LuTi3H8 in Pm-3m by PBEsol -> DOS near EF (about ±0.4 eV) 0.413 states/eV per atom, modulus of rigidity (Hill average) 39.88 GPa, Hill-averaged Young's modulus 108.8 GPa, maximum zone-centre vibrational frequency of the computational cell 1312 cm-1, energy relative to the composition-weighted average of LuH2 and TiH2 in their Fm-3m forms 35.72 meV/atom, isotropic Poisson ratio (VRH) 0.364
C14 Laves phase BaMg2 by LDA -> DOS near EF (about ±0.4 eV) 0.831 states/eV per atom